- silylated SiO2 (α-cristobalite, (101) face) with 2.4 –OSi(CH₃)₃ and 2.4 residual OH per nm², Hf atom (in Cl3Hf; bonded to 3 Cl, and to O of the surface) of the adsorbed product of the step O-H* + HfCl4 → O-HfCl3* + HCl, surface coverage 0.61 nm⁻²: HSE06 ΔSCF on r2SCAN+rVV10 geometries (remark: not checked against measurements; one of several forms of this termination; the product may have lower forms; less sure for a transition metal in a compound) core-level Hf 4f7/2 binding-energy shift (relative to Hf bonded to 4 Cl in gaseous HfCl4) -1.50 eV